Simulation summary

* wurtzite gallium nitride (P6_3mc), fluorine interstitial (F_i), charge 0, spin 1/2, about Cs symmetry, nucleus: Ga with 4 N at 1.93 to 1.95 Å, 4.1 Å from the atom with the most spin, mean of 2 alike: DD-PBE0 on HSE06 geometries (remark: this charge is never the stable one; the sign means little, as η is near 1) ⁶⁹Ga quadrupolar coupling constant C_Q -1.39 MHz